DFT results

| Formula | Space group | Method | Result |
|---|---|---|---|
| SrAg$_2$TiS$_4$ | I222 | r2SCAN | rms vibrational amplitude of Ag in the a direction at 298 K 0.159 angstrom; rms displacement of Ag along the b axis at 298 K 0.161 angstrom; Ag c-axis RMS displacement at 298 K 0.204 angstrom; rms vibrational amplitude of Sr in the a direction at 298 K 0.155 angstrom; rms displacement of Sr along the b axis at 298 K 0.144 angstrom; Sr c-axis RMS displacement at 298 K 0.117 angstrom |
| Hg$_2$Ge$_2$AsP$_3$ | C2 | r2SCAN | rms vibrational amplitude of Hg in the a direction at 298 K 0.142 angstrom; rms displacement of Hg along the b axis at 298 K 0.138 angstrom; Hg c-axis RMS displacement at 298 K 0.133 angstrom; rms vibrational amplitude of Ge in the a direction at 298 K 0.088 angstrom; rms displacement of Ge along the b axis at 298 K 0.090 angstrom; Ge c-axis RMS displacement at 298 K 0.089 angstrom |
| Cu$_2$ZnSnTe$_2$Se$_2$ | Fmm2 | r²SCAN+rVV10 | rms vibrational amplitude of Sn in the a direction at 298 K 0.107 angstrom; rms displacement of Sn along the b axis at 298 K 0.103 angstrom; Sn c-axis RMS displacement at 298 K 0.102 angstrom; rms vibrational amplitude of Te in the a direction at 298 K 0.112 angstrom; rms displacement of Te along the b axis at 298 K 0.103 angstrom; Te c-axis RMS displacement at 298 K 0.103 angstrom |
| CuMoTeO6 | P21212 | r²SCAN+rVV10 | rms vibrational amplitude of Cu in the a direction at 298 K 0.080 angstrom; rms displacement of Cu along the b axis at 298 K 0.089 angstrom; Cu c-axis RMS displacement at 298 K 0.084 angstrom; rms vibrational amplitude of Mo in the a direction at 298 K 0.074 angstrom; rms displacement of Mo along the b axis at 298 K 0.095 angstrom; Mo c-axis RMS displacement at 298 K 0.084 angstrom |
| BiFe2InO6 | R3 | r²SCAN+U | O c-axis RMS displacement at 298 K 0.084 angstrom; root-mean-square displacement of oxygen perpendicular to the c axis at 298 K 0.078 angstrom |
| CaCl2·6H2O | P321 | r²SCAN+rVV10 | Ca c-axis RMS displacement at 298 K 0.104 angstrom; root-mean-square displacement of calcium perpendicular to the c axis at 298 K 0.118 angstrom; O c-axis RMS displacement at 298 K 0.156 angstrom; root-mean-square displacement of oxygen perpendicular to the c axis at 298 K 0.134 angstrom; H c-axis RMS displacement at 298 K 0.222 angstrom; root-mean-square displacement of hydrogen perpendicular to the c axis at 298 K 0.189 angstrom |
| Cu$_2$ZnSiTe$_2$Se$_2$ | Fmm2 | r2SCAN | rms vibrational amplitude of Si in the a direction at 298 K 0.095 angstrom; rms displacement of Si along the b axis at 298 K 0.092 angstrom; Si c-axis RMS displacement at 298 K 0.090 angstrom; rms vibrational amplitude of Te in the a direction at 298 K 0.102 angstrom; rms displacement of Te along the b axis at 298 K 0.094 angstrom; Te c-axis RMS displacement at 298 K 0.095 angstrom |
| BiBr$_3$ | C2/m | r²SCAN+rVV10 | rms vibrational amplitude of Bi in the a direction at 298 K 0.145 angstrom; rms displacement of Bi along the b axis at 298 K 0.144 angstrom; Bi c-axis RMS displacement at 298 K 0.158 angstrom; rms vibrational amplitude of Br in the a direction at 298 K 0.186 angstrom; rms displacement of Br along the b axis at 298 K 0.186 angstrom; Br c-axis RMS displacement at 298 K 0.171 angstrom |